First-principles data

At the transition-state theory on r²SCAN+rVV10 level, (cyclopentadienyl)tris(dimethylamido)hafnium adsorbed on a full inhibitor layer of benzotriazole (bound by benzotriazole + OH* → C6H4N3* + H2O; 4.2 per nm²) on amorphous HfO2 with 6.7 OH/nm² (surface cell area 1.19 nm², p = 10 Pa) (remark: not checked against measurements; one patch of a glass that a learned potential made; with estimated vibrations) shows a log10(equilibrium coverage) of the molecularly adsorbed species at 250 °C, as a fraction of sites and with reactions neglected of -7.0. At the HSE06-D3(BJ)//r²SCAN+rVV10 level, tricarbonyl(trimethylenemethane)ruthenium adsorbed on a full inhibitor layer of butanethiol (bound by BuSH + NH2* → C4H9S* + NH3; 3.4 per nm²), less one molecule per cell, on Si(100)(2×1) saturated with one NH2/H pair per dimer (all NH2 on one side of the row) (1.18 nm² supercell) (remark: not checked against measurements) shows a ΔE_ads for the molecularly adsorbed state (negative = stable) of -0.60 eV.